{"compound": "Ga₄AlSbAs₄", "space_group": "R3m", "method": "TASK", "hole eff. mass (directional harmonic avg.) [m₀]": 0.183}
{"compound": "HfTaPdSb₃", "space_group": "I2₁2₁2₁", "method": "PET-MAD-S 1.6 (machine-learned potential)", "Hill shear modulus [GPa]": 48.23, "VRH Young's modulus [GPa]": 127.3, "highest Γ-point phonon frequency of the simulation cell [cm^-1]": 203.2, "ΔE_mix vs. P4̄m2 Ta₂PdSb₃ and P4̄m2 Hf₂PdSb₃ [meV atom⁻¹]": 5.062, "Hill-averaged Poisson ratio": 0.320, "longitudinal wave velocity of the polycrystalline aggregate [km/s]": 4.101}
{"compound": "Pb₆CdSe₇", "space_group": "I4/mmm", "method": "SevenNet-0 (machine-learned potential)", "mean atomic volume [Å3/atom]": 29.4}
{"compound": "KAuS", "space_group": "Cmcm", "method": "DFT (LDA)", "calculated band-gap energy [eV]": 1.76}
{"compound": "SrAlF₆", "space_group": "Fm3̄m", "method": "WC", "remark": "without LO-TO splitting", "highest Γ-point phonon frequency [cm^-1]": 586}
{"compound": "VTi2Se6", "space_group": "R-3", "system": "on the lattice of SnTi2Se6", "method": "rVV10", "calculated band-gap energy [eV]": 0.00}
{"compound": "KNaCdO₂", "space_group": "C2/m", "method": "DFT-r2SCAN", "mean atomic volume [Å3/atom]": 17.0}
{"compound": "Sn₇Ge", "space_group": "Cm", "method": "PET-MAD-S 1.6 (machine-learned potential)", "ΔEf [eV/atom]": 0.04}
{"compound": "B4NP2As", "space_group": "Pm", "method": "GFN1-xTB (tight binding)", "bulk elastic modulus [GPa]": 187}
{"compound": "CdSnPAs", "space_group": "I2₁2₁2₁", "system": "+1% biaxial strain parallel to (100)", "method": "N12", "remark": "without LO-TO splitting", "highest Γ-point phonon frequency [cm^-1]": 323}
{"compound": "ZrV₂Mo₃", "space_group": "Cmmm", "method": "DFT-PBEsol", "ρ(300 K) [μΩ cm]": 13.6}
{"compound": "SrPd₂Al₃", "space_group": "P6/mmm", "system": "keeping the SrCu₂Al₃ lattice", "method": "DFT-r2SCAN", "lowest zone-centre optic mode frequency (negative when imaginary) [cm^-1]": 110.1}